Calculated properties

* the gas-phase dissociative electron attachment e⁻ + SnH3Br → SnH2Br + H⁻: CCSD(T)//ωB97X-D3(BJ) (remark: not checked against measurements) thermochemical threshold energy at 0 K 2.42 eV
* the gas-phase dissociative electron attachment e⁻ + Al(SiCl3)Cl2 → Al(SiCl3)Cl⁻ + Cl: CCSD(T)//ωB97X-D3(BJ) (remark: not checked against measurements) thermochemical threshold energy at 0 K 2.24 eV
* the gas-phase dissociative electron attachment e⁻ + GeH2(NH2)2 → GeH(NH2)2⁻ + H: PBE0-D3(BJ)//ωB97X-D3(BJ) (remark: not checked against measurements) thermochemical threshold energy at 0 K 1.98 eV
* the gas-phase dissociative ionization e⁻ + HfMeF2 → HfF2 + CH3⁺ + 2 e⁻: PBE0-D3(BJ)//ωB97X-D3(BJ) (remark: not checked against measurements; the spin-orbit correction may lower a closed shell slightly too much) thermochemical threshold energy at 0 K 13.15 eV
* gas-phase dissociative electron attachment e⁻ + Fe(C2Me2)(CO)3 → Fe(CO)3⁻ + MeC≡CMe, C2Me2: 2-butyne: ωB97M-V//ωB97X-D3(BJ) (remark: not checked against measurements; the double hybrid and the other functionals disagree; a ground state's spin is unsure) thermochemical threshold energy at 0 K 0.28 eV
* the gas-phase dissociative electron attachment e⁻ + Rh(CO)3 → Rh(CO)2⁻ + CO: B2GP-PLYP-D3(BJ)//ωB97X-D3(BJ) (remark: not checked against measurements) thermochemical threshold energy at 0 K -1.07 eV
* dipolar dissociation (DD) channel e⁻ + TaF(NH2) → F⁻ + [Ta(NH2)]⁺ + e⁻ (gas phase): CCSD(T)//ωB97X-D3(BJ) (remark: not checked against measurements; a ground state's spin is unsure) thermochemical threshold energy at 0 K 10.18 eV
* gas-phase dissociative electron attachment e⁻ + VO(OiPr)3 → VO(OiPr)2 + OiPr⁻: PBE0-D3(BJ)//ωB97X-D3(BJ) (remark: not checked against measurements) thermochemical threshold energy at 0 K 1.95 eV
* Br⁻ + Si channel in DEA to gaseous SiBr: CCSD(T)//ωB97X-D3(BJ) (remark: not checked against measurements) thermochemical threshold energy at 0 K 0.41 eV
* dissociative ionization of gaseous LaCl2Br into LaCl2 + Br⁺ + 2 e⁻ by electron impact: ωB97M-V//ωB97X-D3(BJ) (remark: not checked against measurements) thermochemical threshold energy at 0 K 16.39 eV
* the gas-phase dissociative electron attachment e⁻ + WO(NH2)2 → WO(NH2) + NH2⁻: PBE0-D3(BJ)//ωB97X-D3(BJ) (remark: not checked against measurements) thermochemical threshold energy at 0 K 3.89 eV
* the gas-phase dissociative ionization e⁻ + AlOBr → AlBr + O⁺ + 2 e⁻: r²SCAN-D4//ωB97X-D3(BJ) (remark: not checked against measurements) thermochemical threshold energy at 0 K 18.27 eV
* dipolar dissociation (DD) channel e⁻ + AlHBr → H⁻ + [AlBr]⁺ + e⁻ (gas phase): CCSD(T)//ωB97X-D3(BJ) (remark: not checked against measurements) thermochemical threshold energy at 0 K 9.84 eV
* gas-phase ion-pair formation e⁻ + BMeF2 → BMeF⁺ + F⁻ + e⁻: CCSD(T)//ωB97X-D3(BJ) (remark: not checked against measurements) thermochemical threshold energy at 0 K 10.98 eV
* gas-phase dissociative electron attachment e⁻ + Si(GeH3)(OMe)3 → Si(OMe)3 + GeH3⁻: B2GP-PLYP-D3(BJ)//ωB97X-D3(BJ) (remark: not checked against measurements) thermochemical threshold energy at 0 K 1.81 eV
* the gas-phase dissociative electron attachment e⁻ + SnMe3(SiH3) → SnMe2(SiH3) + CH3⁻: PBE0-D3(BJ)//ωB97X-D3(BJ) (remark: not checked against measurements) thermochemical threshold energy at 0 K 2.88 eV
* gas-phase EI fragmentation pathway CF3CF2CH3 + e⁻ → [CH3CF2]⁺ + CF3 + 2e⁻, parent molecule: 1,1,1,2,2-pentafluoropropane: ωB97M-V//ωB97X-D3(BJ) thermochemical threshold energy at 0 K 11.78 eV
* the gas-phase dissociative ionization e⁻ + CrO2F → CrOF⁺ + O + 2 e⁻: ωB97M-V//ωB97X-D3(BJ) (remark: not checked against measurements; unsure, as CCSD(T) disagrees) thermochemical threshold energy at 0 K 13.63 eV
* reaction Si(GeH3)F3(g) + e⁻ → SiF3(g) + GeH3⁻(g): B2GP-PLYP-D3(BJ)//ωB97X-D3(BJ) (remark: not checked against measurements) thermochemical threshold energy at 0 K 1.87 eV
* gas-phase dissociative ionization e⁻ + WO2(NEtMe)2 → WO2(NEtMe) + NEtMe⁺ (rearranged) + 2 e⁻: PBE0-D3(BJ)//ωB97X-D3(BJ) (remark: not checked against measurements) thermochemical threshold energy at 0 K 9.06 eV
* the gas-phase ion-pair formation e⁻ + TiOBr2 → TiOBr⁺ + Br⁻ + e⁻: PBE0-D3(BJ)//ωB97X-D3(BJ) (remark: not checked against measurements) thermochemical threshold energy at 0 K 8.58 eV
* the gas-phase ion-pair formation e⁻ + RuCl3(OH) → RuCl2(OH)⁺ + Cl⁻ + e⁻: ωB97M-V//ωB97X-D3(BJ) (remark: not checked against measurements) thermochemical threshold energy at 0 K 8.18 eV
* dissociative electron attachment to gas-phase RhCl2Br yielding Br⁻ and RhCl2: ωB97M-V//ωB97X-D3(BJ) (remark: not checked against measurements; a ground state's spin is unsure) thermochemical threshold energy at 0 K -1.81 eV
* gas-phase dissociative ionization e⁻ + Sc(vinyl)Cl2 → ScCl2⁺ + C2H3 + 2 e⁻: CCSD(T)//ωB97X-D3(BJ) (remark: not checked against measurements) thermochemical threshold energy at 0 K 10.81 eV
* gas-phase dissociative ionization e⁻ + AlH2(OiPr) → AlH2 + OiPr⁺ (rearranged) + 2 e⁻: PBE0-D3(BJ)//ωB97X-D3(BJ) (remark: not checked against measurements) thermochemical threshold energy at 0 K 10.38 eV
* gas-phase dissociative electron attachment e⁻ + SnCl3(acac) → SnCl3 + acac⁻, acac: acetylacetonato: B2GP-PLYP-D3(BJ)//ωB97X-D3(BJ) (remark: not checked against measurements) thermochemical threshold energy at 0 K 0.41 eV
* dissociative ionization of gaseous WF2(OH) into WF(OH) + F⁺ + 2 e⁻ by electron impact: ωB97M-V//ωB97X-D3(BJ) (remark: not checked against measurements; a ground state's spin is unsure) thermochemical threshold energy at 0 K 22.61 eV
* electron-attachment-induced fragmentation of vapor-phase GeFI into GeF⁻ and neutral I: PBE0-D3(BJ)//ωB97X-D3(BJ) (remark: not checked against measurements) thermochemical threshold energy at 0 K 1.89 eV
* NCO⁺ + Sc(NCO)2 + 2e⁻ fragmentation channel of gas-phase Sc(NCO)3 under electron impact: B2GP-PLYP-D3(BJ)//ωB97X-D3(BJ) (remark: not checked against measurements) thermochemical threshold energy at 0 K 17.13 eV
* NH2⁺ + BH2 + 2e⁻ fragmentation channel of gas-phase BH2(NH2) under electron impact: r²SCAN-D4//ωB97X-D3(BJ) (remark: not checked against measurements) thermochemical threshold energy at 0 K 16.86 eV
* gas-phase ion-pair formation e⁻ + GaEt2Cl → GaEt2⁺ + Cl⁻ + e⁻: PBE0-D3(BJ)//ωB97X-D3(BJ) (remark: not checked against measurements) thermochemical threshold energy at 0 K 6.90 eV
* dipolar dissociation (DD) channel e⁻ + IrCl2Br → Br⁻ + [IrCl2]⁺ + e⁻ (gas phase): CCSD(T)//ωB97X-D3(BJ) (remark: not checked against measurements) thermochemical threshold energy at 0 K 8.68 eV